Simulation summary

Formula; Symmetry; Case; Method; Remark; Result
InGaZnO4; -; recoiling O atom, layered, Ga/Zn-ordered structure, axes b < a < c, bonded to 3 In and 1 Zn, 182-atom cell at 0 K, kicked along [-0.74 1 -0.52], 51° from pointing at a bonded neighbour, on a line that passes 0.7 Å from the Ga atom 3.8 Å ahead, one trajectory after a recoil of 17.2 eV; r²SCAN molecular dynamics; may be off, as a trajectory didn't conserve energy well; "displacement of the primary knock-on atom from its lattice site at 3.12 fs 0.45 Å; displacement of the primary knock-on atom from its lattice site at 3.91 fs 0.55 Å; displacement of the primary knock-on atom from its lattice site at 5.49 fs 0.77 Å; displacement of the primary knock-on atom from its lattice site at 8.8 fs 1.19 Å; displacement of the primary knock-on atom from its lattice site at 12.37 fs 1.60 Å; displacement of the primary knock-on atom from its lattice site at 18.28 fs 2.20 Å"
BN; -; recoiling N atom, hexagonal BN structure, bonded to 3 B, 192-atom cell at 0 K, at r2SCAN+rVV10's lattice, kicked along [0 -1 1 0.32], 63° from pointing at a bonded neighbour, on a line that passes 1.2 Å from the B atom 2.6 Å ahead, one trajectory after a recoil of 24.8 eV; r²SCAN molecular dynamics; -; "displacement of the primary knock-on atom from its lattice site at 2.43 fs 0.44 Å; displacement of the primary knock-on atom from its lattice site at 3.67 fs 0.65 Å; displacement of the primary knock-on atom from its lattice site at 5.63 fs 0.95 Å; displacement of the primary knock-on atom from its lattice site at 7.78 fs 1.24 Å; displacement of the primary knock-on atom from its lattice site at 12.04 fs 1.69 Å; displacement of the primary knock-on atom from its lattice site at 17.4 fs 2.14 Å"
AlAs; F-43m; lattice As atom given an initial recoil energy, bonded to 4 Al, 144-atom cell at 0 K, kicked along [-0.08 -1 -0.75], 33° from pointing at a bonded neighbour, on a line that passes 0.6 Å from the As atom 4.0 Å ahead, one trajectory after a recoil of 46.9 eV; r²SCAN molecular dynamics; -; "displacement of the primary knock-on atom from its lattice site at 6.19 fs 0.67 Å; displacement of the primary knock-on atom from its lattice site at 8.32 fs 0.90 Å; displacement of the primary knock-on atom from its lattice site at 12.82 fs 1.34 Å; displacement of the primary knock-on atom from its lattice site at 17.67 fs 1.78 Å; displacement of the primary knock-on atom from its lattice site at 26.88 fs 2.54 Å; displacement of the primary knock-on atom from its lattice site at 40.86 fs 3.18 Å"
AlF3; -; recoiling Al atom, α-AlF3 structure, bonded to 6 F, 176-atom cell at 0 K, kicked about 3° off [0001], 52° from pointing at a bonded neighbour, on a line that passes 1.4 Å from the F atom 1.1 Å ahead, one trajectory after a recoil of 9.09 eV; r²SCAN molecular dynamics; -; "displacement of the primary knock-on atom from its lattice site at 35.54 fs 1.42 Å; displacement of the primary knock-on atom from its lattice site at 55.97 fs 1.58 Å; displacement of the primary knock-on atom from its lattice site at 80.49 fs 1.69 Å; displacement of the primary knock-on atom from its lattice site at 121.35 fs 1.76 Å; displacement of the primary knock-on atom from its lattice site at 182.65 fs 1.96 Å"
GaN; P6_3mc; lattice Ga atom given an initial recoil energy, wurtzite structure, bonded to 4 N, 192-atom cell at 0 K, kicked about 3° off [000-1], 69° from pointing at a bonded neighbour, on a line that passes 0.2 Å from the N atom 3.2 Å ahead, one trajectory after a recoil of 51.4 eV; r²SCAN molecular dynamics; -; displacement of the primary knock-on atom from its lattice site at 650.73 fs 0.33 Å
AlN; P6_3mc; lattice Al atom given an initial recoil energy, wurtzite structure, bonded to 4 N, 192-atom cell at 0 K, kicked along [-0.52 1 -0.48 0.13], 41° from pointing at a bonded neighbour, on a line that passes 0.4 Å from the Al atom 3.1 Å ahead, one trajectory after a recoil of 61.6 eV; r²SCAN molecular dynamics; -; "displacement of the primary knock-on atom from its lattice site at 405.54 fs 3.92 Å; displacement of the primary knock-on atom from its lattice site at 609.14 fs 3.95 Å"
MoS2; -; recoiling S atom, 2H polytype, bonded to 3 Mo, 150-atom cell at 0 K, at r2SCAN+rVV10's lattice, kicked along [-1 0.24 0.76 0.03], 38° from pointing at a bonded neighbour, on a line that passes 0.9 Å from the S atom 3.0 Å ahead, one trajectory after a recoil of 18.8 eV; r²SCAN molecular dynamics; -; "displacement of the primary knock-on atom from its lattice site at 4.27 fs 0.45 Å; displacement of the primary knock-on atom from its lattice site at 5.37 fs 0.56 Å; displacement of the primary knock-on atom from its lattice site at 7.67 fs 0.78 Å; displacement of the primary knock-on atom from its lattice site at 11.56 fs 1.10 Å; displacement of the primary knock-on atom from its lattice site at 17.62 fs 1.50 Å; displacement of the primary knock-on atom from its lattice site at 27.36 fs 2.02 Å"
AlSb; F-43m; lattice Sb atom given an initial recoil energy, bonded to 4 Al, 144-atom cell at 0 K, kicked about 3° off [111], 68° from pointing at a bonded neighbour, on a line that passes 2.3 Å from the Al atom 4.6 Å ahead, one trajectory after a recoil of 13.1 eV; r²SCAN molecular dynamics; -; "displacement of the primary knock-on atom from its lattice site at 79.61 fs 2.90 Å; displacement of the primary knock-on atom from its lattice site at 113.7 fs 3.50 Å; displacement of the primary knock-on atom from its lattice site at 172.14 fs 4.11 Å; displacement of the primary knock-on atom from its lattice site at 254.92 fs 4.45 Å; displacement of the primary knock-on atom from its lattice site at 386.4 fs 4.97 Å; displacement of the primary knock-on atom from its lattice site at 576.32 fs 4.85 Å"